{"compound": "Rh2SmSi2", "space_group": "I4/mmm, No. 139", "system": "(103) facet", "method": "r²SCAN", "surface energy [J/m²]": 1.67}
{"compound": "CaSc2Zr10C8O8", "space_group": "R-3m", "method": "r²SCAN", "volume [Å³ per atom]": 14.2}
{"compound": "tetragonal ReSi2", "system": "spin-paired calculation", "experimental value": "ReSi2 (tetragonal, I4/mmm): formation enthalpy -90.4 kJ/mol, or -0.312 eV/atom (298 K, uncertainty 31.4 kJ/mol)", "method": "r²SCAN", "formation energy [eV per atom]": -0.15}
{"compound": "AlU2C", "space_group": "P6_3/mmc, No. 194", "method": "r²SCAN", "net magnetic moment [μB per atom]": 0.00}